Formula & Space group & Theory & Remark & Formation energy [eV/atom] & experiment \\
\hline
Ca2AuGa & Fm-3m & WC & - & -0.61 & - \\
SrZnSn & P6$_3$/mmc & optB88-vdW & - & -0.60 & - \\
HfTi$_2$Zn & P4/mmm & hybrid DFT (HSE06) & - & -0.01 & - \\
Ga$_3$Al$_2$As$_4$Sb & R3m & AM05 & doubtful: it includes the strain energy of another functional's geometry & -0.30 & - \\
CoSn$_2$ & I4/mcm & optB88-vdW & doubtful: it includes the strain energy of another functional's geometry & -0.02 & - \\
Cd2Ni3Si & R-3m & RPA@r²SCAN & - & -0.20 & - \\
Cs$_2$TlInBr$_4$ & P2/m & DFT (r2SCAN) & - & -1.51 & - \\
HgS & P4$_2$/mnm & DFT (PBEsol) & - & -0.17 & HgS (α (cinnabar), P3121): formation enthalpy -58.2 kJ/mol (298 K) \\
ZrTaZn4 & F-43m & SCAN+rVV10 & doubtful: it includes the strain energy of another functional's geometry & -0.23 & - \\
YSc$_2$InN$_4$ & P4mm & MS0 & - & -1.39 & - \\
Y$_2$NBi & P4/nmm & hybrid DFT (HSE06) & - & -1.46 & - \\
Rb$_2$Cd$_2$H$_4$ClF & I4/mmm & r²SCAN+SOC & - & -0.77 & - \\
ZnGaAsO & Pca2$_1$ & DFT (r2SCAN) & - & -0.91 & - \\
BaSrRhGe & R3m & r²SCAN+SOC & - & -0.57 & - \\
La2Ni2Zn & Immm & hybrid DFT (HSE06) & doubtful: it includes the strain energy of another functional's geometry & -0.34 & - \\
Y$_2$HfIn$_3$ & P4/mmm & hybrid DFT (HSE06) & - & -0.43 & - \\
Al2AsSb & Pmn21 & PET-MAD-S 1.6 (machine-learned potential) & - & -0.41 & - \\
BaSnO$_3$ & Cmcm & DFT (r2SCAN) & - & -2.31 & - \\
MgHfAu2 & Fm-3m & LAK & - & -0.49 & - \\
HfZr$_4$Se$_{10}$ & P$\bar{3}$m1 & optB88-vdW & doubtful: it includes the strain energy of another functional's geometry & -1.46 & - \\
Ga$_3$AlN$_2$SbP & Cm & revTPSS & doubtful: it includes the strain energy of another functional's geometry & -0.10 & - \\
YBi$_3$Se$_4$F$_4$ & P3m1 & r²SCAN+D3(BJ) & - & -1.84 & - \\
ScAlN$_2$ & C2/m & MACE-MPA-0 (machine-learned potential) & - & -1.49 & - \\
InGaN$_2$ & P2/m & PET-MAD-S 1.6 (machine-learned potential) & - & 0.00 & - \\
GaAl$_4$As$_4$P & I$\bar{4}$m2 & DFT (PBEsol) & - & -0.43 & - \\
TiVS$_4$ & P2/m & vdW-DF-C09 & doubtful & -1.39 & - \\
Ta$_7$Pt & I4/mmm & MS1 & - & -0.22 & - \\
V$_4$IBr$_7$ & P3m1 & MACE-MPA-0+D3(BJ) (machine-learned potential) & not the ground state & -0.98 & - \\
Li2CdZnP2 & R3m & hybrid DFT (HSE06) & doubtful: it includes the strain energy of another functional's geometry & -0.57 & - \\
Hf$_2$TaNbS$_4$Se$_4$ & C2/m & rVV10 & - & -1.18 & - \\
AlBiO$_4$ & Cmmm & hybrid DFT (HSE06) & - & -1.70 & - \\
PdRhCo3 & Cmmm & DFT-LDA & doubtful: it includes the strain energy of another functional's geometry & 0.11 & - \\